Simulation summary

Al4 Ga1 Sb5 in Imm2 | G0W0 from r2SCAN (with r2SCAN's spin-orbit coupling added) | computed least direct gap by G0W0 with spin-orbit coupling 1.76 eV | computed excess of the least direct gap over the band gap by G0W0 with spin-orbit coupling 0.20 eV
Mg3 O4 Zn1 in Pm-3m | G0W0 from r2SCAN (with r2SCAN's spin-orbit coupling added) | computed least direct gap by G0W0 with spin-orbit coupling 6.41 eV | computed excess of the least direct gap over the band gap by G0W0 with spin-orbit coupling 1.27 eV